## GeHf2N (P6_3/mmc), (0001) plane strained biaxially by -2.4%
rev-vdW-DF2 results
density of states within about 0.2 eV of the Fermi level: 0.333 states/eV per atom
energy relative to the unstrained cell: 11.29 meV/atom
mean in-plane stress, positive in tension: -5.364 GPa

## alpha-Pt2Si, [001] axis strained uniaxially by +1%
MACE-MPA-0 (machine-learned potential) results
lowest optical phonon at the zone centre (negative if imaginary): 143.3 cm⁻¹

## MgNi2Zr (P4/mmm)
PBEsol results
elastic Debye temperature: 359.3 K

## wurtzite CSi, under uniaxial strain of +1.6% in the [1-100] direction, other dimensions fixed
EDIP (force field) results
energy relative to the unstrained cell: 3.555 meV/atom
uniaxial stress, positive in tension: 6.814 GPa